Computed values

At the r2SCAN on HSE06 geometries level, a defect pair of a N self-interstitial and Sc replacing Ga in gallium nitride (charge +2, spin 1/2, about Cs symmetry, nucleus: Ga with 4 N at 1.94 to 1.96 Å, 3.57 Å from the atom with the most spin) shows a CQ(⁶⁹Ga) of -4.75 MHz and a ∫(ρ↑ − ρ↓) dV over the atom's Voronoi cell of -0.001 electrons.